At the r²SCAN level, CaMg₄Pd₂ [P4₂/mnm, No. 136] shows a C_abs/V of a small sphere in water (400–700 nm) of 28 μm²/μm³ and a C_abs/V of a small sphere in water (700–1350 nm) of 3.1 μm²/μm³.
At the r²SCAN level, Ca₂AuGeSi₂ [Fmmm, No. 69] shows a first-neighbor distance r(Si–Si) of 2.31 Å, a minimum germanium–silicon bond distance d_min of 2.38 Å, a minimum gold–silicon bond distance d_min of 2.39 Å and a minimum calcium–germanium bond distance d_min of 3.18 Å.
According to r²SCAN, SrAg₆Ga₄ [P-6m2, No. 187] has a minimum silver–gallium bond distance d_min of 2.62 Å and a minimum strontium–gallium bond distance d_min of 3.42 Å.
According to HSE, CeCoSiH [P4/nmm] has a maximum absolute site-projected moment within Co spheres of 1.32 μB and a maximum absolute site-projected moment within Ce spheres of 0.92 μB.
At the r2SCAN+rVV10 level, NaBiSe₂ [R-3m, No. 166] shows an avg. Bader vol. (Na) of 9.7 Å^3, an avg. Bader vol. (Bi) of 23.4 Å^3 and an avg. Bader vol. (Se) of 36.3 Å^3.
According to r2SCAN+rVV10, TlMnScTe3 [Cmcm] has a net magnetization of 0.0 Bohr magnetons per atom.
According to r²SCAN, GaAlS₃ [Pnma, No. 62] has an avg. Bader vol. (Ga) of 12.4 Å^3, an avg. Bader vol. (Al) of 4.7 Å^3 and an avg. Bader vol. (S) of 28.6 Å^3.
According to r²SCAN, YSbO₄ [P-1, No. 2] has a m_e* of 0.56 m0.
According to r²SCAN, CaNi4Si2 [P42/mnm] has a bare plasma frequency ω_pl of 3.59 eV, a root-mean-square Fermi velocity of 3.62 ×10⁵ m/s, a ρλ of 15.4 ×10⁻¹⁶ Ω m², a smallest principal plasma frequency of 2.58 eV, a maximum Drude plasma frequency of 5.04 eV and a ρλ product along the best axis of 8.47 ×10⁻¹⁶ Ω m².
At the r²SCAN level, PdAuTeO₆ [C2/c, No. 15] shows an avg. Bader vol. (Pd) of 11.1 Å^3, an avg. Bader vol. (Au) of 17.9 Å^3, an avg. Bader vol. (Te) of 9.1 Å^3 and an avg. Bader vol. (O) of 12.5 Å^3.
At the r2SCAN+rVV10 level, K3OBr [P4/mbm] shows an E_form of -1.5 eV atom⁻¹.
According to r2SCAN+U+rVV10, K₂NaFeCl₆ [Fm-3m, No. 225] has a splitting between the top valence band and the next same-spin band of 0.00 eV.